Calculated properties

We ran PBEsol on TlCdSbCl6 [P312] and found that its V/N is 30.7 A^3/atom.
When CaWO4 [I41/a] is calculated with DD-r²SCANH, the calculated largest Eg near the Fermi energy is 7.175 eV and the calculated HOMO-LUMO energy gap ΔEHL is 7.175 eV.
When B5P3AsSb [No. 160] is calculated with HSE06, the calculated largest Eg near the Fermi energy is 0.825 eV and the calculated HOMO-LUMO energy gap ΔEHL is 0.825 eV.
We ran WC on cobalt sulfarsenide [No. 31] and found that its density of states within about 0.4 eV of the Fermi energy is 0.148 states/eV per atom.
When Zr2PdNiGe4 [Pm] is calculated with HSEsol, the density of states within about 0.4 eV of the Fermi energy is 0.254 states/eV per atom.
We ran r²SCAN+rVV10 on Co2B2O5 [P-1] and found that its largest local magnetic moment (spin contribution) is 2.657 Bohr magnetons.
When Sr8BiSb5 [No. 82] is calculated with r²SCAN+SOC, the density of states within about 0.4 eV of the Fermi energy is 0.657 states/eV per atom.
When C_Se (site 2 of 3) in wurtz-stannite Cu2CdSiSe4 (1 in 16) is calculated with r²SCAN, the largest local magnetic moment (spin contribution) is 0.008 Bohr magnetons.